With hybrid DFT (HSE06), we obtain for the Be–H complex (Be_In–H_i) in indium monophosphide (InP) (remark: shallow levels aren't counted) a lowest-energy charge state throughout the bandgap of 0 e.
Calculations on the N–Te complex (N_As–Te_As) in gallium monoarsenide (GaAs) with hybrid DFT (HSE06) (remark: shallow levels aren't counted) yield a lowest-energy charge state throughout the bandgap of 1 e.